otherwise adsorbate-free InP(110) surface, reaction C2H5* → C2H5(g) (desorption of a radical) at a surface In atom, with a bare neighbouring P atom, 1.47 nm² surface cell by RPBE//r2SCAN+rVV10 (remark: not checked against measurements) -> desorption energy, ΔE_des 0.44 eV
a-SnO2, one H2O molecule, most stable site in a single supercell, center 1.72 Å from the nearest unperturbed host atom, shortest guest–host distance d(H–O) = 1.38 Å, static by r2SCAN+rVV10 (remark: a learned potential made the glass; bonds of the glass change; for the intact gas, which may also react with the glass) -> highest harmonic vibrational wavenumber of the guest in the rigid glass 3380 cm-1, 2nd highest harmonic vibrational wavenumber of the guest in the rigid glass 1840 cm-1, guest harm. vib. freq. (3rd highest, glass fixed) 1590 cm-1, 4th highest harmonic frequency from the guest-only partial Hessian 1170 cm-1, 5th highest harmonic frequency from the guest-only partial Hessian 930 cm-1, 6th highest harmonic frequency from the guest-only partial Hessian 820 cm-1